r²SCAN run on hexagonal Mg₂Ni, after r2SCAN structural relaxation finished: average Fermi velocity = 5.07 ×10⁵ m/s
r2SCAN + SOC run on ZrPtGa in P-62c, r2SCAN structure finished: average Fermi velocity = 2.64 ×10⁵ m/s
PBEsol run on Na₂CdPb in #216, after r2SCAN structural relaxation finished: average Fermi velocity = 7.90 ×10⁵ m/s
HSE06 run on Zr₃Cu₄Si₂ in #189, after r2SCAN structural relaxation finished: average Fermi velocity = 3.41 ×10⁵ m/s